Simulation summary

1. zirconium cobalt phosphide (ZrCo2P2) in P-3m1: HSE ΔEf -0.76 eV atom⁻¹
2. EuPtSn2Si in I4mm: r²SCAN lowest zone-centre optic mode frequency (negative when imaginary) 66.20 1/cm